First-principles data

When neutral H(i) in MgHf4N5 (space group I4/m) (30-atom cell, from the pure elements) is calculated with r2SCAN, the energy of formation is 1.6 eV.
We ran BEEF-vdW on neutral Ca(As) (9-fold site) in CaMn6As4 (space group P-6m2) (33-atom cell, from the pure elements) (remark: not the ground state; doubtful: it includes the strain energy of another functional's geometry) and found that its energy of formation is 4.1 eV.
When neutral Tl(K) (site 1 of 2) in K2TlAsCl6 (space group R3) (30-atom cell, from the pure elements) is calculated with LDA (remark: doubtful: it includes the strain energy of another functional's geometry), the energy of formation is 2.3 eV.
We ran MACE-MPA-0 (machine-learned potential) on neutral C(Al) in ordered Cr2In0.5Al0.5C (space group P-6m2) (32-atom cell, from the pure elements) and found that its energy of formation is 3.5 eV.
When a neutral O interstitial in HfMoPt4Si6 (space group Pm) (24-atom cell, from the pure elements) is calculated with r2SCAN, the energy of formation is -1.7 eV.
When neutral v(Zn) (site 1 of 3) in Ba2Zn4InGe3 (space group P-4m2) (30-atom cell, from the pure elements) is calculated with PBEsol, the energy of formation is 1.0 eV.
When a neutral Si vacancy (site 9 of 9) in GeSi9C2 (space group Pmm2) (48-atom cell, from the pure elements) is calculated with r2SCAN, the energy of formation is 1.4 eV.
When a neutral In vacancy in NbPt6In (space group P4/mmm) (32-atom cell, from the pure elements) is calculated with r2SCAN+SOC (remark: doubtful: it includes the strain energy of another functional's geometry), the energy of formation is 2.2 eV.
We ran HSE06 on neutral v(Zn) (site 2 of 2) in AgCuZn2 (space group I-4m2) (36-atom cell, from the pure elements) (remark: doubtful: it includes the strain energy of another functional's geometry) and found that its energy of formation is 0.5 eV.
We ran PET-OMat-S (machine-learned potential) on neutral v(Ge) (10-fold site) in BaPd6Ge4 (space group P-6m2) (33-atom cell, from the pure elements) and found that its energy of formation is 1.1 eV.
When neutral v(Ca) in CaPdIn5 (space group P4/mmm) (28-atom cell, from the pure elements) is calculated with PBEsol (remark: doubtful), the energy of formation is 2.1 eV.
We ran PBEsol on neutral v(Ag) (site 3 of 3) in YAg9Bi2 (space group P-1) (36-atom cell, from the pure elements) and found that its energy of formation is 0.7 eV.
We ran r2SCAN on neutral Al(i) in Zn13Al2 (space group R-3m) (30-atom cell, Al-rich) and found that its energy of formation is 0.6 eV.
We ran GAM on neutral v(Mn) in HMnNiO3 (space group Cmc21) (24-atom cell, from the pure elements) (remark: doubtful: it includes the strain energy of another functional's geometry) and found that its energy of formation is 5.4 eV.
When a neutral H interstitial in BaLaFeBiO6 (space group Cm) (30-atom cell, from the pure elements) is calculated with r2SCAN, the energy of formation is 0.1 eV.
When a neutral Sn vacancy (5-fold site) in Pb2CdSn3S6 (space group P-1) (36-atom cell, from the pure elements) is calculated with rVV10 (remark: doubtful: it includes the strain energy of another functional's geometry), the energy of formation is 1.3 eV.
When neutral v(Sr) in SrTe2 (space group Pnma) (24-atom cell, Sr-rich) is calculated with LDA (remark: doubtful: it includes the strain energy of another functional's geometry), the energy of formation is 5.4 eV.
We ran HSE06 on neutral Cu(i) in ordered In0.4Ga0.6As0.8Sb0.2 (space group Cm) (30-atom cell, from the pure elements) and found that its energy of formation is 1.8 eV.
When neutral N(i) in TaMoCN (space group P3m1) (32-atom cell, from the pure elements) is calculated with MS2 (remark: doubtful: it includes the strain energy of another functional's geometry), the energy of formation is 3.8 eV.
When neutral S(Sn) in Ba3SnS4 (space group Pmm2) (32-atom cell, from the pure elements) is calculated with HSE06, the energy of formation is 0.2 eV.
We ran PBEsol on a neutral Ni-on-Zr antisite in Zr3PtNi2Zn3 (space group P31m) (27-atom cell, from the pure elements) and found that its energy of formation is 2.1 eV.
When a neutral F interstitial in CuGaSiO4 (space group I212121) (28-atom cell, from the pure elements) is calculated with PBEsol, the energy of formation is -2.2 eV.
When neutral Mg(La) in MgLaSn6 (space group P4/mmm) (32-atom cell, from the pure elements) is calculated with HSE06 (remark: doubtful: it includes the strain energy of another functional's geometry), the energy of formation is 3.0 eV.
We ran PET-OMat-S (machine-learned potential) on a neutral Ti-on-Ge antisite in Ti3Ta2Ge3 (space group P63/mcm) (32-atom cell, from the pure elements) and found that its energy of formation is 2.2 eV.